transition-state theory on r2SCAN+rVV10 gives H2O adsorbed on a full inhibitor layer of 2,2,6,6-tetramethyl-3,5-heptanedione (enol) (bound by Hthd + OH* → C11H19O2* + H2O; 1.4 per nm²) on a-SiO2 with an OH site density of 4.1 sites/nm² (A = 1.45 nm² per cell) (remark: this method missed its lab check on layers' densities and losses; one patch of a glass that a learned potential made; the reference surface relaxed to a lower form; the slab has a lower form) an Arrhenius desorption activation energy of the intact molecule at 250 °C of 0.39 eV, a log10 of the prefactor of molecular desorption in s⁻¹ at 250 °C of 15.4, a log10(k_des/s⁻¹) for molecular desorption at 150 °C of 10.7, a log10(k_des/s⁻¹) for molecular desorption at 250 °C of 11.6, a log10(k_des/s⁻¹) for molecular desorption at 350 °C of 12.2 and a log10(k_des/s⁻¹) for molecular desorption at 450 °C of 12.6.